Computed values

Within r2SCAN meta-GGA, the V_Ni–H complex in Al3Ni2 (P-3m1, no. 164) (H next to 2 Al) (remark: rough, from a coarse k-mesh) is found to have a defect relaxation volume of -0.2 Å^3.
an additional tin atom in the amorphous AlN matrix (charge 0, mean over cells' lowest sites) was studied in r2SCAN+rVV10 on r2SCAN geometries (remark: not checked against measurements; a learned potential made the glass; the glass settled further in some cells), where its solution energy relative to bulk Sn equals 2.42 eV and its solution energy relative to a free tin atom equals -0.96 eV.
Si2H6 adsorbed on SiO2 (amorphous, dried, strained exposed Si, 1.4 free OH/nm²) (1.45 nm² cell, gas at 10 Pa) was studied in transition-state theory on rev-vdW-DF2//r2SCAN+rVV10 (remark: not checked against measurements; a lower, reacted state exists; one patch of a glass that a learned potential made; the slab has a lower form), where its log10(θ) at adsorption-desorption equilibrium for the intact molecule, 250 °C, reactions ignored equals -7.7.
tetragonal (P42/nmc) HfO2 co-doped with 12.5 at.% Y and 12.5 at.% Nb (cation basis) (stress-free, one quasi-random Hf24Y4Nb4O64 cell) was studied in HSE06 hybrid DFT (remark: not checked against measurements; the tetragonal cell is distorted, and is tetragonal only on average), where its calculated E_gap (counting any defect levels) equals 4.90 eV.
Within rev-vdW-DF2, RuO(dmpd) adsorbed on Ru(0001) (dmpd: 2,4-dimethylpentadienyl) is found to have a minimum Ru(ads)-Ru(surf) bond distance of 2.35 Å, a minimum adsorbate–surface C–Ru distance of 2.13 Å, a minimum adsorbate–surface O–Ru distance of 1.99 Å, a longest C-C bond length in the adsorbate of 1.51 Å, a r(Ru–C) within the adsorbate of 2.07 Å and a r(Ru–O) within the adsorbate of 1.84 Å.
Within optB88-vdW//rev-vdW-DF2, C/γ-TiAl(110) (Al-terminated) (1.37 nm² cell) (remark: not checked against measurements) is found to have an adlayer formation energy per adsorbate at 0.7/nm², with gaseous CH4 and H2 as reference states of 1.18 eV.
Indium at a substitutional site in carbon (Fd-3m, no. 227) (charge +1, 2 unpaired electrons, no free-carrier scattering, 1e20 defects/cm³) was studied in r2SCAN + T-matrix and Boltzmann transport (remark: this method missed its lab check on dopants that give free carriers; leaves out scattering by the defect's spin or reorientation; rough, as its spin state depends on the k-points), where its relative decrease in lattice thermal conductivity κL at 300 K equals 85 % and its added lattice thermal resistivity Δ(1/κL) at 300 K equals 2.4 m K/kW.
the gas-phase dissociative electron attachment e⁻ + CF3C≡CF → CF3CC⁻ + F (parent molecule: tetrafluoropropyne) was studied in B2GP-PLYP-D3(BJ)//ωB97X-D3(BJ) (remark: not checked against measurements), where its Eth (thermochemical, 0 K) equals 1.61 eV.
cleavage of the CClI2–F bond in gas-phase CFClI2 was studied in r2SCAN-D4//ωB97X-D3(BJ) (remark: not checked against measurements), where its ΔE_diss(0 K) equals 4.20 eV.
Within CCSD(T)//ωB97X-D3(BJ), the dissociative (e,2e) ionization of gas-phase Ir(O2CH) to Ir⁺ and neutral O2CH (remark: not checked against measurements; a ground state's spin is unsure) is found to have an Eth (thermochemical, 0 K) of 11.97 eV.
In-doped polar orthorhombic Hf0.5Zr0.5O2 (Pca2₁) with In on 12.5% of cation sites and charge-compensating vacancies on 3.12% of O sites (stress-free, one quasi-random Hf14Zr14In4O62 cell, lowest unconstrained path found for polarization reversal in 32 formula units) was studied in DFT-LDA (remark: not checked against measurements), where its switching barrier Eb equals 19.5 meV per formula unit.
Within a collision-limit estimate on r2SCAN-D4//PBE0-D3(BJ), the gas-phase reaction InCl2(OMe) → InCl2 + OMe (remark: not checked against measurements) is found to have an upper bound on log10(k∞/s⁻¹) at 200 °C of -10.0, an upper bound on log10(k∞/s⁻¹) at 300 °C of -5.0 and an upper bound on log10(k∞/s⁻¹) at 400 °C of -1.5.
pyridine adsorbed on Si(111), with one Cl on each top Si atom (coverage 0.87 per nm², intact) was studied in HSE06-D3//r2SCAN+rVV10 (remark: not checked against measurements), where its adsorption energy (negative if bound) equals -0.34 eV.
Within HSE06 hybrid DFT, a substitutional silicon impurity at the oxygen site in α-tellurium dioxide (P41212, no. 92) (remark: this charge state isn't settled) is found to have a nearest-neighbour Si–O distance, charge state -1 of 1.61 Å and a silicon displacement from the lattice site in the -1 charge state of 1.90 Å.
Within rev-vdW-DF2 with HSE06 band edges, a substitutional nickel impurity at the yttrium site in Al3YN4 (Cm, no. 8) (an ordered alloy, with the pure elements as reservoirs) (remark: not checked against measurements) is found to have a formation energy ΔEf with the Fermi level at the center of the bandgap of 3.50 eV and an equilibrium charge state for a mid-gap Fermi level of 0.00 e.
the aqueous conversion of [Ti(C2H5O2)(OH)3] (distorted trigonal bipyramidal, singlet, ligand bound by 1 alcohol O and 1 alcohol OH, protonated at coordinated alcohol O) to [Ti(C2H5O2)(OH)3(H2O)2] (octahedral, singlet, ligand bound by 1 alcohol O, protonated at alcohol O) (balanced by liquid water; ligand, in any protonation state: ethylene glycol) was studied in LC-ωPBE-D3(BJ)/SMD//B3LYP-D4 with no outer waters (remark: not checked against measurements), where its standard Gibbs energy change (ΔG°, 25 °C) equals 40.3 kJ mol⁻¹.
Within HSE06 ΔSCF on r2SCAN+rVV10 geometries, an F atom (bonded to C, and to Al of the surface) of intact adsorbed hexafluorobutadiene on bare (0001) surface of α-Al2O3 (coverage 0.73 per nm²) (remark: not checked against measurements) is found to have a F 1s XPS chemical shift with respect to the F atom of gas-phase C4F6 that is bound to C and lies 1.35 Å from its non-hydrogen neighbour of -0.40 eV.
Sn on Ta's site at the 1/2⟨111⟩ screw dislocation in Ta (Im-3m) (Burgers vector 1/2⟨111⟩, line along ⟨111⟩, one defect per 8.5 Å of line) was studied in GGA-PBEsol, where its dNN(Sn) in the bulk equals 2.88 Å and its Löwdin charge of Sn in the bulk equals -0.32 e.
Within r2SCAN meta-GGA, Cd5Au3 (I4/mcm, no. 140) (r2SCAN structure) is found to have a ⟨vF⟩ of 12.7 ×10⁵ m/s.
Within r2SCAN+rVV10, initially clean AlN(10-10) with 3.2 nm⁻² of N replaced, each by 3 Br (0.93 nm² cell) (remark: a rebuilt layer, which a real surface needn't reach) is found to have a mean Bader charge of added Br bonded to 2 Al of -0.81 e and a d(Br-Al), mean for added Br bonded to 2 Al of 2.501 Å.
a single gas-phase pair of neutral Rb and Xe atoms (lowest electronic state found, the interaction energy over the bare nuclei's repulsion) was studied in scalar-relativistic r2SCAN (remark: not checked against measurements), where its ratio of the interatomic potential to the unscreened nuclear Coulomb repulsion at 3.5 Å equals 1.56e-05, its ratio of the interatomic potential to the unscreened nuclear Coulomb repulsion at 3.75 Å equals 8.36e-06 and its ratio of the interatomic potential to the unscreened nuclear Coulomb repulsion at 4 Å equals 4.65e-06.
Within HISS, a Si dangling bond (backed by three Si, a centre of the Pb family) near the interface of SiO2/Si(110) (0.9 Å into the Si from interface 1, total charge 0, reaction: Si• + HCl → Si-Cl + H) (remark: one path at one site in one model; the released atom ends up bonded, not free; not checked against measurements) is found to have a barrier for the forward reaction of 0.31 eV, an Ea,rev of 1.30 eV and a reaction energy, ΔE of -1.00 eV.
Within r2SCAN+rVV10, a Mo atom (in ClMoO2; bonded to 2 O and Cl, and to As of the surface) of the adsorbed product of the step MoO2Cl2 → MoO2Cl* + Cl* on bare GaAs(110) (coverage 0.74 per nm²) (remark: the product may have lower forms) is found to have a bond length d(Mo-O) of 1.73 Å, a bond length d(Mo-Cl) of 2.23 Å, a Mo–As bond length to the surface of 2.46 Å and a perpendicular height above the outermost heavy atom of the adsorbate-free substrate of 1.2 Å.
Within r2SCAN meta-GGA, Si on Hf's site next to a vacancy of O in HfSiO4 (I41/amd) (charge +2, Cs symmetry, local vibrational mode: the 4th highest of 5, mostly of atoms other than the defect's Si, in a phonon gap) is found to have a mode kinetic energy fraction on O at 1.83 Å from the defect Si atom (3rd highest value among 3 such neighbors) of 0.04 and a fraction of the mode's kinetic energy on a nearby Si atom (4th largest contribution among 4 such atoms) of 0.03.